r2SCAN gives CsBaSr2Mg7Al9N16 [P1, no. 1] an optical dielectric constant calculated with r2SCAN of 4.85.

r2SCAN predicts that Lu15Co16Ni17 [F-43m, no. 216] has an incompressibility of 134 GPa.

HSE06+D3 gives CsGaAl2As2Te2 [I-4m2] a calculated band gap Eg of 1.7 eV.

r2SCAN gives a (001)-oriented surface of Mg2RuIrSi2 [P-4m2, no. 115] (slab: large) an Ead of H using r²SCAN of -0.29 eV, a CO adsorption energy using the regularized-restored SCAN (r²SCAN) functional of -1.13 eV and a r2SCAN adsorption energy of H relative to that of CO of 0.84 eV.

r2SCAN predicts that the (103) surface of La3CoGa2 [P4/mmm] has a WF of 3.0 eV.

HSE06 gives BaSb2O4 [C2/m, no. 12] a calculated Eg (direct) of 4.31 eV and a calculated band-gap energy (incl. SOC) of 4.17 eV.

HSE06 predicts that LiNbO2 [R3m] has a calculated band gap Eg of 2.5 eV.

r2SCAN predicts that Pd2Cd5 [Ibam, no. 72] has an atomic volume of 19 Å³ per atom.